DFT results

We ran HSE with exact exchange tuned to Koopmans' condition for each design on a hole in rutile SnO2 at strains of +2% and −1% and found that its self-trapping energy is 0.295 eV, its polaron hopping barrier is 0.374 eV, its optical depth (E_opt) is 1.70 eV and its energy remaining after the hole is removed is 0.000 eV.